Simulation summary

ReTi₆O₁₄ (P4̄2₁m); r2SCAN; calculated E_g 0.35 eV
GdSc23SbTe11S24 (Pm); r²SCAN+rVV10 (remark: the magnetic order is undecided); magnetization M 0.13 μ_B/atom
Zr₄Ba₅O₁₂ (I4/mmm); PBEsol; bulk modulus B 122 GPa
Y2Ni4Ga3 (Cmce), (011) surface, no spin; r2SCAN; surface formation energy 1.52 J m-2
WV₂BaO₆ (Amm2); G0W0 with spin-orbit coupling; calculated E_g 1.47 eV
Al₅In₃Mg₄S₁₆ (P1̄); r²SCAN+rVV10; formation energy from the elements -1.29 eV atom⁻¹
InCsO₂ (R3̄m); r2SCAN; formation energy from the elements -1.63 eV atom⁻¹
GaCo₃Lu₂ (P6₃/mmc); r2SCAN; G 50 GPa; E-modulus 132 GPa